First-principles data

DFT-r2SCAN predicts that a beryllium interstitial defect neighboring indium incorporated on the gallium sublattice in wurtzite gallium nitride (P6_3mc) (charge +2, atom: N with 1 Be at 1.63 Å, 3 Ga at 2.02 to 2.03 Å and 1 In at 2.21 Å, 1.6 Å from the defect) has a N Bader charge q (ground state) of -1.84 e and a defect-induced change in the Bader charge on nitrogen of -0.23 e. DFT-r2SCAN predicts that N on O's site next to interstitial Cu in monoclinic HfO2 (P21/c) (charge +2, on the O site with 3 Hf at 2.04 to 2.14 Å, atom: N with 1 Cu at 1.84 Å and 3 Hf at 2.15 to 2.20 Å, part of the defect) has a N Bader charge q (ground state) of -1.34 e.